Simulation summary

| Formula | Symmetry | Case | Method | Remark | Result |
|---|---|---|---|---|---|
| B2AlP2As | No. 156 | under uniaxial strain of +1.2% in the [0001] direction | PBEsol | - | E_strained − E_unstrained 1.855 meV atom⁻¹; uniaxial normal stress (compression negative) 3.327 GPa |
| zinc-blende GaSb | F-43m | +3% uniaxial strain along [111] | r2SCAN | - | E_strained − E_unstrained 7.875 meV atom⁻¹; uniaxial normal stress (compression negative) 2.974 GPa |
| zeta-Fe2N-type tungsten hemicarbide | - | +1.6% uniaxial deformation along [001], cell otherwise fixed | PET-OMat-S (machine-learned potential) | - | E_strained − E_unstrained 4.790 meV atom⁻¹; uniaxial normal stress (compression negative) 7.397 GPa |
| B2NP | Cm | +1.5% biaxial strain in the (001) plane, other dimensions held | MACE-MPA-0 (machine-learned potential) | - | E_strained − E_unstrained 5.269 meV atom⁻¹; avg. in-plane stress (+ = tension) 6.285 GPa |
| V3GeSe8 | - | isolated sheet, under an in-plane biaxial strain of +4.8% | PET-OMat-S (machine-learned potential) | - | E_strained − E_unstrained 32.55 meV atom⁻¹; average in-plane stress σ2D (+ tensile, − compressive) 2.739 N/m |
| manganese monotelluride (MnTe) | No. 194 | [11-20]–[0001] shear strain: +2.25% | PET-OMat-S (machine-learned potential) | doubtful: it relaxed to a cell whose proportions differ from the given one's by over 8% | E_strained − E_unstrained 0.842 meV atom⁻¹; shear stress 0.498 GPa |
| wurtzite indium mononitride | - | ε_biax = +3% in the (10-10) plane, all other strains zero | PBE+D3 | - | E_strained − E_unstrained 23.04 meV atom⁻¹; avg. in-plane stress (+ = tension) 7.676 GPa |
| CoZnTe2 | R3m | +1.5% uniaxial strain along [1-100] | MACE-MPA-0 (machine-learned potential) | - | E_strained − E_unstrained 0.794 meV atom⁻¹; uniaxial normal stress (compression negative) 0.653 GPa |
| vanadyl molybdate (VMoO5) | - | isolated sheet, +1% in-plane uniaxial strain perpendicular to the shortest lattice vector | r2SCAN | - | E_strained − E_unstrained -4.002 meV atom⁻¹; uniaxial stress as force per unit width (positive for tension) 0.273 N/m |
| SiGe11 | No. 156 | +1.5% uniaxial deformation along [11-20], cell otherwise fixed | Tersoff (force field) | - | E_strained − E_unstrained 2.446 meV atom⁻¹; uniaxial normal stress (compression negative) 2.314 GPa |
| TaVN2 | P-6m2 | +2.4% biaxial strain in the (10-10) plane, other dimensions held | PET-MAD-S 1.6 (machine-learned potential) | - | E_strained − E_unstrained 26.49 meV atom⁻¹; avg. in-plane stress (+ = tension) 17.72 GPa |
| ordered Hf0.5Ti0.5O2 | No. 119 | +1.6% biaxial strain parallel to (001) | MACE-MPA-0 (machine-learned potential) | - | E_strained − E_unstrained 5.525 meV atom⁻¹; avg. in-plane stress (+ = tension) 4.207 GPa |
| β-quartz silicon(IV) oxide | - | under uniaxial strain of -1.5% in the [1-100] direction | PBEsol | - | E_strained − E_unstrained 1.283 meV atom⁻¹; uniaxial normal stress (compression negative) -1.795 GPa |
| TiVO4 | No. 47 | -0.5% biaxial strain parallel to (001) | CHGNet 0.3.0 (machine-learned potential) | - | E_strained − E_unstrained 0.655 meV atom⁻¹; avg. in-plane stress (+ = tension) -2.015 GPa |
| rhombohedral trinickel disulphide | - | +1.5% biaxial strain parallel to (0001) | MACE-MPA-0 (machine-learned potential) | - | E_strained − E_unstrained 3.835 meV atom⁻¹; avg. in-plane stress (+ = tension) 2.988 GPa |
| LiCo2O4 | No. 10 | +1.5% uniaxial deformation along [010], cell otherwise fixed | SevenNet-0 (machine-learned potential) | - | E_strained − E_unstrained 1.023 meV atom⁻¹; uniaxial normal stress (compression negative) 2.250 GPa |
| ordered W0.5Mo0.5Se2 | - | isolated sheet, uniaxially strained by +2.4% along a shortest lattice vector | Stillinger-Weber (force field) | - | E_strained − E_unstrained 6.197 meV atom⁻¹; uniaxial stress as force per unit width (positive for tension) 2.617 N/m |
| Mg3FeB8 | No. 65 | +1% biaxial strain parallel to (001) | r2SCAN | doubtful | E_strained − E_unstrained 2.206 meV atom⁻¹; avg. in-plane stress (+ = tension) 3.963 GPa |
| ZnSnPAs | Pmm2 | -1% uniaxial strain along [010] | rev-vdW-DF2 | - | E_strained − E_unstrained 1.262 meV atom⁻¹; uniaxial normal stress (compression negative) -1.004 GPa |
| cubic caesium lead chloride | No. 221 | -1.6% biaxial strain parallel to (111) | PET-OMat-S (machine-learned potential) | - | E_strained − E_unstrained 1.436 meV atom⁻¹; avg. in-plane stress (+ = tension) -0.370 GPa |
| tungsten(VI) chloride (WCl6) | No. 229 | -0.5% biaxial strain parallel to (001) | rev-vdW-DF2 | - | E_strained − E_unstrained 0.263 meV atom⁻¹; avg. in-plane stress (+ = tension) -0.123 GPa |
| 1T-stannic selenide | - | [11-20]–[1-100] shear strain: +2.25% | MACE-MPA-0+D3(BJ) (machine-learned potential) | - | E_strained − E_unstrained 1.224 meV atom⁻¹; shear stress 0.678 GPa |
| AlTaO4 | Cmc21 | +0.75% biaxial strain in the (001) plane | r2SCAN | - | E_strained − E_unstrained 1.336 meV atom⁻¹; avg. in-plane stress (+ = tension) 2.419 GPa |
| TiMoAl6 | No. 123 | under uniaxial strain of +2% in the [001] direction | MACE-MPA-0 (machine-learned potential) | - | E_strained − E_unstrained 4.799 meV atom⁻¹; uniaxial normal stress (compression negative) 5.066 GPa |